Calculated properties

Calculations on a free-standing (101) film of 5 cation layers cut from tetragonal (P42/nmc) ZrO2 (indexed on a 3.6 × 3.6 × 5.2 Å cell, with 6 H2O taken up on each face per 45 Å² cell) with r²SCAN on r²SCAN+rVV10 geometries (remark: not checked against measurements; some molecules are loosely bound and turn easily; sensitive to the arrangement of H) yield an absolute value of the vacuum-level discontinuity across the film of 0.02 eV.
Calculations on an unsupported 6-cation-layer HfO2 (010) slab cleaved from the monoclinic P21/c phase (with 2 HF taken up on each face per 26 Å² cell) with LDA on r²SCAN+rVV10 geometries (remark: not checked against measurements; sensitive to the arrangement of H) yield an absolute value of the vacuum-level discontinuity across the film of 0.00 eV.